DFT results

formula & case & theory & remark & result \\
\hline
EtOH adsorbed on α-cristobalite SiO2(101) with 4.9 NH2 per nm² & coverage 0.61 per nm², intact & r²SCAN+rVV10 & the surface is metastable, as it has a lower form & deformation energy of the surface 0.08 eV; deformation energy of the adsorbate 0.01 eV; interaction energy of the deformed adsorbate and surface -0.76 eV; nonlocal dispersion term of the adsorption energy -0.21 eV \\
HfO2(-111) (monoclinic, clean surface) & C atom (in CF; bonded to F, and to O and Hf of the surface) of reacted CF2 (split into CF (on Hf and O) and F (on Hf)), 0.76 nm⁻² coverage & PBEsol ΔSCF on r²SCAN+rVV10 geometries & not checked against measurements; other products may be lower; less sure, as electrons probably drifted into a level that the hole pulls down & core-level C 1s binding-energy shift (relative to C bonded to 2 F in gaseous CF2) -4.58 eV \\